Calculated properties

| formula | symmetry | case | method | remark | result |
|---|---|---|---|---|---|
| interstitial O near the interface of SiO2 on the polar faces of 4H-SiC | - | 0.4 Å into the amorphous SiO2 from interface 2, the C face, (000-1), of 4H-SiC against SiO2, bonded to 1 C + 1 Si at charge +1, bonded to 3 Si at charge -2 | HSE06 | one site in one model; this method missed its lab check | effective U for charge state 0 4.85 eV; effective U for charge state -1 -1.02 eV |
| monoclinic HfO₂ | - | oxygen–hafnium divacancy (VO–VHf), O site with Hf coordination number 3 and average bond distance 2.08 Å, supercell moment 0 μB for charge -2, 1 μB for charge -3, metastable atomic arrangement for charge -2 | r2SCAN | the host also self-traps holes; such energies were too low in their lab check | vertical photoluminescence energy for hole capture at charge -3 3.00 eV |
| (110) surface of molybdenum with a 2×1 superstructure of oxygen in threefold hollows at half-monolayer coverage | - | C atom (in CH3; bonded to 3 H, and to 2 Mo of the surface) of reacted Hf(MeCp)2Me(OMe) (split into C13H17HfO (on Mo and O) and CH3 (on Mo)), coverage = 0.55/nm2 | r²SCAN on r²SCAN+rVV10 geometries | other products may be lower | Bader effective charge of carbon in the ground state -0.43 e; final-state Bader charge of C, including the core-hole charge -1.25 e; Bader electrons gained by the adsorbate upon core-hole creation (overestimates the charge transfer) 0.58 |
| InAlP2 (P-4m2) with S on 6.25% of the P sites (1.4×10²¹ cm⁻³) | - | ordered alloy, periodic array of neutral dopants, at the undoped r2SCAN lattice, no spin-orbit coupling | HSE06 on r²SCAN geometries | not checked against measurements | dopant scattering strength for electrons 0.14 eV from the band edge at scattering vector 1.11 Å⁻¹, as rms matrix element times cell volume 64 eV Å³ |
| O vacancy near the interface of an amorphous SiO₂ layer on a MoS₂ monolayer | - | interface 2, depth 3.2 Å into a-SiO₂, 2 silicon neighbors | HSE06+D3(BJ) | one site in one model; one charge is only metastable; this method missed its lab check | Fermi level at the +1/0 charge-state crossover, relative to the monolayer MoS₂ VBM -1.00 eV; E_CBM(monolayer MoS₂) − ε(+1/0) 3.12 eV; E_t − E_v (+1/0), a-SiO₂ 1.75 eV; thermodynamic transition level (+1/0), energy below the conduction band minimum of amorphous SiO₂ 5.72 eV |
| gaseous TiFCl2 | - | name: dichlorofluorotitanium | binary-encounter-Bethe (BEB) theory on G0W0 levels//ωB97X-D3(BJ) | not checked against measurements | Maxwellian electron-impact ionization rate coefficient at T_e = 2 eV 1.7e-16 m³/s; Maxwellian electron-impact ionization rate coefficient at T_e = 3 eV 1.7e-15 m³/s; Maxwellian electron-impact ionization rate coefficient at T_e = 5 eV 1.3e-14 m³/s; Maxwellian electron-impact ionization rate coefficient at T_e = 10 eV 7.3e-14 m³/s |
| hexagonal Ru | P6₃/mmc, no. 194 | decohesion at a (0001) layer of arsenic atoms substituting for ruthenium, 1 As per 4 primitive in-plane unit cells (planar density 3.95 × 10¹⁴ cm⁻²), electrically neutral cell, cleaved between layers initially 2.13 Å apart, As on the relaxed fracture surface | r2SCAN | r2SCAN probably overstates the clean faces' magnetism | Bader charge on As -0.12 e; shortest arsenic-ruthenium distance 2.556 Å; vertical position of As with respect to the outermost host atom (positive outward) 0.13 Å |
| bare Ta(110) surface | - | W atom (in C4O4W; bonded to 4 C, and to 2 Ta of the surface) of the adsorbed product of the step W(CO)5* → W(CO)4* + CO* (earlier: W(CO)6 dissociates at its bond to CO), coverage = 0.81/nm2 | RPBE ΔSCF on r²SCAN+rVV10 geometries | its lab check passed, but had no case like this; its calibration, in a metal, may not carry over; the product may have lower forms; less sure for a transition metal in a compound | W 4f7/2 BE (vs. E_F, one-point calibration to experiment) 31.23 eV |
| formation of Sb(N(CH₃)₂)2(SiH₃) and SiH₃N(CH₃)₂ from Sb(N(CH₃)₂)3 and Si₂H₆ in the gas phase | - | - | r²SCAN-D4 on a saddle from the learned potential OrbMol-v2 | not checked against measurements; DFT didn't confirm this saddle | electronic energy of the singlet transition state relative to the separated reactants 97.7 kJ mol⁻¹ |
| amorphous oxide of Ga and Zn in the atomic ratio 1:5 | - | Zn atom (neighbours O at 1.89, 1.90 and 1.91 Å; nearest metal Ga at 2.88 Å; 2.32 Å from the defect) at an O vacancy (charge +2; the missing O was bonded to 1 Ga and 3 Zn; nearest metals Zn at 2.3 Å, Zn at 2.4 Å, Zn at 2.5 Å, Ga at 3.1 Å and Zn at 3.4 Å) | LAK on r²SCAN geometries | such values missed their lab check; a learned potential made the glass; includes a lasting rearrangement of the glass | QCC C_Q for Zn-67 56.1 MHz; quadrupole asymmetry parameter η 0.17 |
| wurtzite AlN | P63mc | Zr on Al's site next to a vacancy of N, charge +1, spin 1/2, about Cs symmetry, nucleus: Al with 4 N at 1.87 to 1.89 Å, 3.18 Å from the atom with the most spin, mean of 2 alike | DD-PBE0 on HSE06 geometries | - | ²⁷Al C_Q -3.35 MHz; net unpaired spin inside the atomic Voronoi polyhedron 0.003 electrons |
| tetragonal Ti₂N | P4₂/mnm, no. 136 | Cr diffusion by exchange with a vacancy, substituting for Ti, as a complex with a vacant Ti site | r2SCAN | - | Cr magnetic moment in the lowest-energy configuration 2.20 Bohr magnetons; relaxation volume Ω_rel of the lowest-energy state -5.9 Å^3; closest Cr-N contact in the lowest-energy structure 2.00 Å |